formula; symmetry; case; theory; remark; defect formation enthalpy ΔH_f [eV]
AlGaIn2Sb4; R3m; neutral In_Sb (next to 1 Ga and 3 In), supercell size: 32 atoms, reference: pure elements; MACE-MPA-0 (machine-learned potential); -; 0.96
Nb2LiNaO6; R3; neutral H_i, supercell size: 40 atoms, reference: pure elements; DFT-PBE; -; 1.28
Sn2Pt2TiZr; R3m; neutral Pt_Zr, supercell size: 24 atoms, reference: pure elements; DFT-PBEsol; doubtful: it includes the strain energy of another functional's geometry; 4.11
SiGe3N4O2; P1; neutral Ge vacancy (site 3 of 3), 30-atom cell, from the pure elements; PW91; doubtful: it includes the strain energy of another functional's geometry; 8.74
ZnCuS2; P-4m2; neutral V_Zn, supercell size: 32 atoms, reference: pure elements; PET-OMAD-S (machine-learned potential); -; 3.27
Cd4SrBaP4; C2/m; neutral Cu_i, supercell size: 30 atoms, reference: pure elements; r2SCAN+D4; doubtful: it includes the strain energy of another functional's geometry; 1.89
Sn5Ge7; C2; neutral Ge_Sn (site 2 of 3), Sn-rich environment, 24 atoms per supercell; DFT-r2SCAN; doubtful: the reference from which the result counts may be unsound; -0.22
AlBAs2; R3m; neutral V_As (next to 1 Al and 3 B), supercell size: 28 atoms, reference: pure elements; MS2; doubtful: it includes the strain energy of another functional's geometry; 4.23
SnSi5C4Ge2; P3m1; neutral Si_Ge (3-fold site), supercell size: 36 atoms, reference: pure elements; SevenNet-0 (machine-learned potential); -; 0.18
zinc-blende ZnSe; F-43m; neutral Zn vacancy, 32-atom cell, Se-rich; PET-OMat-S (machine-learned potential); -; 1.77
zinc blende boron phosphide; -; neutral Li_i, P-rich environment, 54 atoms per supercell; PBE+D3(BJ); doubtful: it includes the strain energy of another functional's geometry; 1.44
Ge5Si; P3m1; neutral Si_i, Si-rich environment, 24 atoms per supercell; DFT-PBE; doubtful; 3.14
CuAlCl4; P-42c; neutral Cu interstitial, 24-atom cell, from the pure elements; DFT (LDA); doubtful: it includes the strain energy of another functional's geometry; 2.56
InCuGeS4; I-4; neutral S_Ge, supercell size: 35 atoms, reference: pure elements; SevenNet-l3i5+D3(BJ) (machine-learned potential); -; 2.96
In3PAs2; P3m1; neutral V_In (next to 3 As and 1 P), supercell size: 24 atoms, reference: pure elements; SevenNet-l3i5+D3(BJ) (machine-learned potential); -; 2.10
NbTaP2; Imm2; neutral V_Ta, supercell size: 36 atoms, reference: pure elements; DFT-PBE; doubtful: it includes the strain energy of another functional's geometry; 4.21
SnSi2CGe2; P3m1; neutral Si_Ge (3-fold site), -2% biaxial strain in the (0001) plane of the ordered structure, 54-atom supercell, referenced to the pure elements; DFT-PBEsol; -; -0.07
orthorhombic tridymite (silica); C222_1; neutral V_O (site 2 of 3), Si-rich environment, 36 atoms per supercell; PET-OMat-S (machine-learned potential); -; 0.63
ZrHfS3Te; P3m1; neutral V_Zr, supercell size: 24 atoms, reference: pure elements; SevenNet-l3i5 (machine-learned potential); doubtful: it includes the strain energy of another functional's geometry; 4.31
lithium sulfide; Immm; neutral S_i, 24-atom supercell at +3.6% equibiaxial strain parallel to (110), Li-rich growth conditions; DFT-PBEsol; doubtful: it includes the strain energy of another functional's geometry; 5.18
TaNb2CN2; Immm; neutral Ta-on-Nb antisite, 30-atom cell, from the pure elements; MACE-MPA-0 (machine-learned potential); -; -0.19
SnSi4C5; P3m1; neutral V_Si (site 4 of 4), supercell size: 30 atoms, reference: pure elements; DFT (LDA); doubtful: it includes the strain energy of another functional's geometry; 7.83
Ti3TaSe8; P-3m1; neutral V_Ti (site 2 of 2), supercell size: 36 atoms, reference: pure elements; optB88-vdW; doubtful: it includes the strain energy of another functional's geometry; 5.55
Ru4NbTaTi2; P4/mmm; neutral Ru_Ta, supercell size: 32 atoms, reference: pure elements; PET-OMat-S (machine-learned potential); -; 1.02